crystal & space group & system & theory & remark & result \\
\hline
nickel disilicide (NiSi$_2$) & Fm-3m, no. 225 & off-center Cl on Ni's site & LAK + defect scattering theory & not checked against measurements; the real crystal may never be dilute in its defects & residual resistivity in the dilute limit 44.6 μΩ cm per at.% \\
CH$_2$CO(ads) → CHCO(ads) + H(ads) on the Mo(110) surface & - & - & optB88-vdW//rev-vdW-DF2 & not checked against measurements & reaction energy (each species adsorbed separately) -0.47 eV \\
SiC & P63mc & triple Shockley stacking fault (9,3) on (0001), 6H polytype, Zhdanov numbers counted towards the Si face, repeated every 60 Å & r²SCAN & not checked against measurements & theoretical band gap narrowing 0.592 eV; valence band edge relative to the perfect crystal's 0.044 eV; conduction band edge relative to the perfect crystal's -0.548 eV \\
gas-phase reaction La(OEt)3 + H2O → La(OH)(OEt)2 + EtOH & - & - & ωB97M(2)//PBE0-D3(BJ) & not checked against measurements & reaction enthalpy at 298 K 7.0 kJ/mol \\
polar orthorhombic (Pca21) HfO2 with La on 12.5% of the cation sites and Nb on 12.5% of the cation sites & - & stress-free, one quasi-random Hf24La4Nb4O64 cell, uniform polarization reversal with the polar and spacer layers swapping roles & r2SCAN+rVV10 & - & mean travel of the anions relative to the cations 0.543 Å; effective charge of an anion over its travel -1.96 e \\
antiperovskite Sc$_3$SnC & - & relaxed using the r2SCAN functional & LAK & - & mean Fermi velocity 3.79 ×10⁵ m/s \\
wurtzite GaN & P63mc & Ge on N's site, net spin 2 μB at charge +1 and 1 μB at charge 0 & HSE & such barriers missed their lab check, and real ones can be far lower & Marcus capture barrier (electron capture at charge +1) 0.84 eV; Marcus capture barrier (hole capture at charge 0) 0.29 eV \\
gas-phase dissociative ionization e⁻ + HfF4(OMe2) → HfF3(OMe2) + F⁺ + 2 e⁻ & - & - & PBE0-D3(BJ)//ωB97X-D3(BJ) & not checked against measurements & thermochemical threshold energy at 0 K 24.28 eV \\
CHCHCHCHC(ads) → CCHCHCHC(ads) + H(ads) on the Rh(111) surface & - & - & RPBE//rev-vdW-DF2 & - & activation barrier from the adsorbed reactant 0.37 eV \\
rocksalt-structured MgO & - & (111) film, -1% epitaxial strain, R-3m structure & GGA-PBEsol & not checked against measurements & strain energy relative to the stress-free cell 4.7 meV per formula unit; mean in-plane stress (positive if tensile) -4.1 GPa \\
gaseous NiBr & - & name: nickel monobromide & PBE0-D3(BJ)//ωB97X-D3(BJ) & not checked against measurements; the double hybrid and the other functionals disagree; a ground state's spin is unsure & adiabatic electron affinity 1.44 eV \\
amorphous In-Ga-Zn oxide (In:Ga:Zn = 4:2:3) & - & O atom (bonded to 3 In and 1 Ga; 3.54 Å from the defect) at interstitial H (charge +1; as a hydroxyl; nearest metals Zn at 2.5 Å, Zn at 2.5 Å, In at 2.5 Å, Ga at 2.8 Å and Ga at 2.8 Å) & r²SCAN & such values missed their lab check; a learned potential made the glass & quadrupole coupling C_Q of ¹⁷O -2.38 MHz; field-gradient asymmetry η 0.66 \\
gaseous CrO2F & - & name: fluorodioxochromium & ωB97M-V//ωB97X-D3(BJ) & not checked against measurements; the double hybrid and the other functionals disagree & vertical electron affinity 2.83 eV; adiabatic electron affinity 3.29 eV \\
SiBCN (amorphous, 8 at% H, model formula Si$_{28}$B$_{24}$N$_{54}$C$_8$H$_{10}$) & - & reaction Si-C + HF → Si-F + H-C of one molecule with one Si-C bond, attack on Si bonded to 3 N and 1 C, cleaving one typical 1.9 Å bond to C that carries 2 B and 2 Si, at 99°, 107° and 119° to that bond & rev-vdW-DF2 on r2SCAN+rVV10 geometries & the same calculation in r2SCAN+rVV10 missed its lab check on reaction energies; the glass is a bond-switching model; other bonds change too; this glass's gap and easiest reactions may be those of defects; the molecule splits at another bond first & reaction energy (from the free gas and the empty glass, negative if favourable) -0.19 eV \\
Sr + Cd system (two neutral atoms in free space) & - & lowest electronic state found, positive when Cd carries the partial positive charge & scalar-relativistic r2SCAN & - & dipole moment (0.3 Å apart) 1.31 D; dipole moment (0.35 Å apart) -3.12 D; dipole moment (0.4 Å apart) 1.70 D; dipole moment (0.45 Å apart) -3.01 D; dipole moment (0.5 Å apart) -1.62 D; dipole moment (0.6 Å apart) -3.88 D \\
amorphous InGaZnO4 (cooled at 3 K/ps) & - & 12 O atoms (those within 4 Å of the defect) at an O vacancy holding one H (charge +1; as H on metal; the missing O was bonded to 2 In and 1 Ga; nearest metals Ga at 1.9 Å, In at 2.0 Å, In at 2.4 Å, Ga at 3.3 Å and Zn at 3.4 Å) & r²SCAN & not checked against measurements; a learned potential made the glass; without the cell's charged background, about 0.2 eV higher per unit of positive charge & mean initial-state O 1s binding-energy shift (relative to the same atoms without the defect) 0.09 eV \\
(010)-oriented 180° domain boundary in polar orthorhombic ZrO$_2$, space group Pca2_1 & - & tetragonal pattern unchanged across the wall, polar layers lined up, nonpolar axes a and b strained by -1.5% and 0%, respectively & r2SCAN+rVV10 & - & mean bond length of Zr (inside a domain) 2.153 Å; mean bond length of Zr (at the wall) 2.228 Å; mean bond length of Zr (at the moving wall's transition state) 2.230 Å \\
silicon (Si) & - & N$_{Si}$–Zn$_{Si}$ complex, charge 0, spin 1/2, about Cs symmetry, nucleus: Si with 4 Si at 2.35 to 2.36 Å, 3.84 Å from the atom with the most spin, mean of 2 alike & DD-PBE0 on HSE06 geometries & the isotropic part lacks core polarization & isotropic ²⁹Si hyperfine coupling a -5.10 MHz; axial ²⁹Si hyperfine coupling b (A∥ = a + 2b) -2.49 MHz \\
interstitial O in amorphous In-Ga-Zn-O with an In:Ga:Zn atomic ratio of 4:1:1 & - & at a site where it rests at charge 0 as a peroxide ion, with O bonded to In at 2.15 Å, In at 2.37 Å, and O bonded to In at 2.15 Å, In at 2.28 Å, In at 2.38 Å, Fermi level at the conduction band minimum, against ½O2 & HSE06 (relaxed in HSE06) & a learned potential made the glass; not checked against measurements, and a related check on crystals missed; one site in one model & formation energy (charge 0) 0.83 eV; formation energy (charge -1) 0.86 eV; formation energy (charge -2) -0.09 eV \\
gaseous Cu(NH2)2 & - & name: diamidocopper & binary-encounter-Bethe (BEB) theory on Hartree-Fock orbitals with an ωB97M-V threshold & not checked against measurements; its ionization threshold is unsure; Hartree-Fock's electronic state may differ from DFT's & peak total electron-impact ionization cross section 8.38 Å²; electron energy at the peak of the ionization cross section 83 eV \\
SiO$_2$(101) surface (α-cristobalite) bearing 4.9 OH/nm² as single silanols & - & reaction O-H* + SiMe3(NMe2) → O-SiMe3* + HNMe2 (first ligand exchange), 1.63 nm² surface cell & ωB97M-V//r2SCAN+rVV10 & not checked against measurements & adsorption energy before reaction (negative if bound) -0.98 eV; reaction energy (from the separated reactants to the separated products) -1.00 eV; reaction energy (from the separated reactants to the adsorbed products, before desorption) -1.75 eV; desorption energy of the gaseous product 0.76 eV \\
Al3Sc & Pm-3m & Ir on Al's site, rich limits set by the pure elements or spontaneous vacancies, ignoring other compounds & optB86b-vdW on r2SCAN geometries & not checked against measurements & solution energy (Al-rich, Ir from bulk Ir) -1.19 eV; solution energy (Sc-rich, Ir from bulk Ir) -1.83 eV \\
electron-induced dipolar dissociation of gaseous TaCl(OH) into TaCl⁺ and OH⁻ & - & - & r2SCAN-D4//ωB97X-D3(BJ) & not checked against measurements; a ground state's spin is unsure & thermochemical threshold energy at 0 K 11.42 eV \\
cubic indium(III) oxide & - & La$_{In}$ center, neutral defect on the C2 indium site & HSE06 (partly with r2SCAN force constants) + T-matrix & not checked against measurements & resonant phonon-scattering frequency 2.2 THz \\
a-In–Ga–Zn–O with cation ratio In:Ga:Zn = 5:1:6 & - & O atom (bonded to 2 In, 1 Ga and 1 Zn at 2.02 to 2.22 Å), pristine, quenched model 1 & LAK on r2SCAN geometries & such values missed their lab check; a learned potential made the glass & quadrupole coupling C_Q of ¹⁷O -2.06 MHz \\
wurtzite GaN with 8.33% Li and 8.33% P on the cation sublattice & - & zero external stress, random alloy modelled by one Ga$_{40}$Li$_4$P$_4$N$_{48}$ SQS & r2SCAN+rVV10 & - & volume per cation site 22.25 Å³; c/a ratio 1.631; mean internal parameter u 0.3784 \\
atomic Cl adsorbed on AlN(0001), with three F for every four top Al atoms & - & areal density of adsorbates: 1.00 nm⁻² & r2SCAN+rVV10 & the slab has an unscreened polarization field; a bond of the surface opens & deformation energy of the surface 3.01 eV; interaction energy of the deformed adsorbate and surface -4.77 eV; nonlocal dispersion term of the adsorption energy -0.20 eV; zero-point energy change on adsorption 0.03 eV; highest harmonic wavenumber of the adsorbate 354 cm-1 \\
a free-standing (101) film of 8 cation layers cut from polar orthorhombic (Pca21) Hf0.5Zr0.5O2 & - & polar axis c, Hf and Zr in alternate planes, with 2 × (O replaced by 2 F) on each face per 37 Å² cell & PBEsol on r2SCAN+rVV10 geometries & not checked against measurements; includes the effect of the field from its faces' net charge; it may have no barrier to the lower form; only metastable & excess energy per surface area (mean of both faces, relative to the crystal and free HF and H2O at 0 K) -0.233 J/m²; energy relative to the bulk monoclinic (P21/c) phase and free HF and H2O at 0 K -11.6 meV per cation; energy change from the bare film (per O replaced by 2 F, taking up HF and giving off H2O, negative if favorable) -2.371 eV \\
a-In–Ga–Zn–O with cation ratio In:Ga:Zn = 2:2:1 & - & Ga atom (neighbours O at 1.83, 1.86, 1.91, 1.94 and 2.19 Å; nearest metal Ga at 2.86 Å), pristine, quenched model 4 & r2SCAN ΔSCF & not checked against measurements; a learned potential made the glass & core-level Ga 2p binding-energy shift (relative to its element's mean in the defect-free film) -0.19 eV \\
hydroxylated wurtzite ZnO(10-10) with 3.0 terminal OH, 3.0 bridging OH and 3.0 H$_2$O per nm², with CF$_2$ adsorbed & - & coverage 0.75 × 10¹⁴ cm⁻², molecular state & r2SCAN+rVV10 & not checked against measurements; at best metastable, as a reacted form is lower in r2SCAN+rVV10; a bond of the surface opens & adsorption energy (negative if bound) -1.98 eV \\
the gas-phase dissociative ionization e⁻ + BMe2Et → BMeEt + CH3⁺ + 2 e⁻ & - & - & CCSD(T)//ωB97X-D3(BJ) & not checked against measurements & thermochemical threshold energy at 0 K 14.20 eV \\
zirconium nitride (ZrN) & Fm-3m, no. 225 & Ni$_{N}$ center, rich limits from the elemental reference phases or the onset of spontaneous vacancy formation, neglecting secondary compound phases & RPBE on r2SCAN geometries & not checked against measurements & solution energy (Zr-rich, Ni from bulk Ni) 1.49 eV; solution energy (N-rich, Ni from bulk Ni) 3.46 eV \\